{"compound": "Cu₂HgSiS₃Se(010) surface", "space_group": "Cm, monoclinic", "system": "film 15.5 angstroms in thickness", "method": "PET-OMat-S (machine-learned potential)", "surface energy per unit area [J/m^2]": 0.4}